Calculated properties

compound, space group, case, method, remark, average electron effective mass [m_0], lab value
GeSi3, Cm, +2% uniaxial strain along [001], DFT (PBE), -, 0.24, -
Li2CuTeS3I, Cm, -, DFT (PBE), -, 0.40, -
Mo2SSe3, -, "atomically thin sheet, +1.6% biaxial strain in its plane", DFT (PBEsol), -, 0.48, -
W2MoS4Se2, -, "atomically thin sheet, +4% biaxial strain in its plane", GFN1-xTB (tight binding), -, 0.43, -
rock-salt MgS, Fm-3m, +0.75% biaxial strain in the (111) plane, TASK, -, 0.39, -
ScPb2TaO6, #25, "-3% uniaxial strain along [100], other dimensions held", mBJ, -, 0.38, -
In2B3N5, Fmm2, at 1.5 GPa, SCAN, -, 0.49, -
InGa3O6, #146, -, WC, -, 0.21, -
cubic calcium titanate, #221, at 3 GPa, DFT-LDA, -, 0.50, -
YSbI6, R3, -, vdW-DF-cx, -, 2.08, -
CuAlSiO4, #24, at 3 GPa, DFT (PBEsol), -, 0.46, -
Ba2HfSi2O8, #100, -, DFT (PBE), -, 0.48, -
SnGeO4, #13, +2% biaxial strain in the (001) plane, DFT (PBE), -, 0.16, -
MgTiO3, C2/m, -, revTPSS, -, 2.99, -
In2GaP3, #156, +1.5% biaxial strain in the (0001) plane, WC, -, 0.06, -
Ga3Al3As5Sb, #8, "+2% biaxial strain in the (001) plane, other dimensions held", r2SCAN meta-GGA, -, 0.09, -
KO3Br, #160, -, DFT-LDA, -, 0.49, -
HfTi3O8, #12, -, WC, doubtful, 0.92, -
HfWO5, #31, -, r2SCAN meta-GGA, -, 0.69, -
β-silicon nitride, -, +4.5% shear strain between [11-20] and [1-100], GLLB-SC, -, 0.44, "Si3N4 (amorphous): electron mass = 0.5 m_e (film, approximate value)"
GaAl2B3N6, Amm2, -, PBE+D3(BJ), -, 0.73, -
Lu4Ti3O12, #148, -, optB88-vdW, -, 1.37, -
Hf2SnGeO8, #71, -2.4% biaxial strain in the (001) plane, DFT (PBE), -, 0.36, -
NaTaN2, #166, on the lattice of CuTaN2, r2SCAN meta-GGA, -, 0.80, -
Cd3Zn5S5Se3, Cm, -0.8% uniaxial strain along [010], DFT (PBE), -, 0.12, -
PbCaZrSnO6, #216, -, DFT (PBEsol), doubtful, 0.36, -
SrCaHf2O6, #123, on the lattice of SrCaTi2O6, PW91, -, 0.41, -
SnGe2Si3N8, Pm, +2.4% biaxial strain in the (001) plane, DFT (PBEsol), -, 0.34, -
SrCaTi2O6, #63, +1% biaxial strain in the (001) plane, PW91, doubtful, 0.70, -
AgLi2CuS2, P-6m2, -, DFT (PBE), doubtful: the gap is so narrow that the bands may be inverted, 0.10, -
TaSbO5, #10, +2.4% biaxial strain in the (001) plane, DFT (PBE), doubtful: the gap is so narrow that the bands may be inverted, 0.25, -
KYPdO3, Imm2, -, r2SCAN meta-GGA, -, 0.51, -